Calculated properties

[rev-vdW-DF2] amorphous SiO2 surface model (OH coverage = 4.1 nm⁻²), band of the rock of CH3 bonded to Si (the highest in wavenumber of 3 such; 2 modes per cell) at the reacting site after the step O-H* + SiMe3(OMe) → O-SiMe2(OMe)* + CH4, 1.5 nm² cell (remark: such values missed their lab check in r2SCAN+rVV10; one small patch, and a learned potential made the glass; the product may have lower forms): harmonic band position averaged over modes with intensities as weights = 835 cm^-1